First-principles data

HgBa₂As₂ (Cmc2₁) by r2SCAN+rVV10 with independent particles and HSE06's gap -> α(1310 nm) 2.12 per μm